DFT results

formula  symmetry  system  theory  remark  result
SnPt2Se6  R-3  -  PBE+D3(BJ)  -  DOS near EF (about ±0.4 eV) 0.174 states/eV per atom
skutterudite-type NiSb3  -  Fe on the Ni site, 25% Fe  GGA-PBE  -  DOS near EF (about ±0.4 eV) 0.417 states/eV per atom
monoclinic Nb2W2S5TeSe2  Pm  -  GGA-PBE  doubtful: the average over energy may be far from the value at the Fermi level itself, and can even change the other way  DOS near EF (about ±0.4 eV) 0.339 states/eV per atom
rhombohedral Mn3Co3Si2  R-3m  -  GGA-PBE  -  DOS near EF (about ±0.4 eV) 0.986 states/eV per atom; spin polarisation near the Fermi level -5.21 %; maximum local spin moment 2.768 μB
hexagonal Mg3Au  P63/mmc  Hg on the Au site, 1 in 8  GGA-PBEsol  -  DOS near EF (about ±0.4 eV) 0.287 states/eV per atom
diamond-cubic germanium  -  As on a lattice site, 3.12% As  GFN1-xTB (tight binding)  -  DOS near EF (about ±0.4 eV) 0.208 states/eV per atom
tetragonal Nb3B2  P4/mbm  -  GGA-PBE  -  DOS near EF (about ±0.4 eV) 0.323 states/eV per atom
trigonal HfPt2SeTe5  P3m1  I on the Te site (site 4 of 5), 1 in 20  optB88-vdW  doubtful  DOS near EF (about ±0.4 eV) 0.353 states/eV per atom
In2GaP2Bi  P3m1  Si substituting for Bi, 1 in 4  r2SCAN meta-GGA  -  DOS near EF (about ±0.4 eV) 0.103 states/eV per atom
Sb2InGaSe4Te2  Cm  -  r2SCAN+rVV10  doubtful  DOS near EF (about ±0.4 eV) 0.239 states/eV per atom
monoclinic HfWTi2O8  Pm  Sc on the Ti site (site 1 of 2), 1 in 8  DFT-LDA  doubtful  DOS near EF (about ±0.4 eV) 0.158 states/eV per atom
orthorhombic NbMoN2  Pmm2  neutral N self-interstitial, 32-atom cell  GGA-PBEsol  -  DOS near EF (about ±0.4 eV) 0.349 states/eV per atom
rock-salt ZrN  Fm-3m  neutral C interstitial, 54-atom cell  r2SCAN meta-GGA  -  DOS near EF (about ±0.4 eV) 0.293 states/eV per atom
PtPdNi2Si2Ge2  Pm  -  BLYP  -  DOS near EF (about ±0.4 eV) 0.330 states/eV per atom; formation energy referenced to the Pm phases of PtPdNi2Si4 and PtPdNi2Ge4 19.54 meV/atom
tetragonal Ru4RhCoAl6  P4mm  -  r2SCAN+rVV10  -  DOS near EF (about ±0.4 eV) 0.487 states/eV per atom
monoclinic PtPd3Ge2Si2  Pm  -  PW91  -  DOS near EF (about ±0.4 eV) 0.289 states/eV per atom
CsCl-type MgPd  Pm-3m  neutral Pd vacancy, 32-atom cell  GGA-PBEsol  -  DOS near EF (about ±0.4 eV) 0.364 states/eV per atom
orthorhombic Co4HfZrSi4  Cmmm  -  r2SCAN meta-GGA  -  DOS near EF (about ±0.4 eV) 0.473 states/eV per atom
tetragonal TaMoN  P4/nmm  -  LAK  -  DOS near EF (about ±0.4 eV) 0.250 states/eV per atom
Zr4Ge3Sn  P3m1  Sb substituting for Ge (next to 3 Sn and 3 Zr), under +2.4% of biaxial strain in the (0001) plane (on the ordered crystal's own axes), 16.7% Sb  GGA-PBEsol  -  DOS near EF (about ±0.4 eV) 0.798 states/eV per atom
tetragonal Si3CGe2  I-4m2  neutral C vacancy, 30-atom cell  GGA-PBE  -  DOS near EF (about ±0.4 eV) 0.198 states/eV per atom
orthorhombic YNi2Rh3  Cmmm  -  GGA-PBE  -  DOS near EF (about ±0.4 eV) 1.422 states/eV per atom
tetragonal LaSnPb2  P4/mmm  -  r2SCAN meta-GGA  -  DOS near EF (about ±0.4 eV) 0.571 states/eV per atom
TaNb  Pm-3m  -  GGA-PBEsol  -  DOS near EF (about ±0.4 eV) 1.323 states/eV per atom; G_Hill 50.28 GPa; Young's modulus (Voigt–Reuss–Hill average) 138.9 GPa; ΔH_mix from the Im-3m end members Nb and Ta 0.312 meV/atom